DFT results

Formula	Symmetry	Theory	Size of the Br NMR quadrupolar coupling CQ [MHz]	Highest nuclear quadrupole resonance frequency of bromine [MHz]	Vzz(Cl) [×10²¹ V/m²]	EFG asymmetry parameter η at the Cl site	Size of the Cl NMR quadrupolar coupling CQ [MHz]	Highest nuclear quadrupole resonance frequency of chlorine [MHz]
hexagonal ordered La₂NBr₀.₅Cl₀.₅	P-6m2	r2SCAN meta-GGA	67.6	33.8	2.40	0.00	4.75	2.38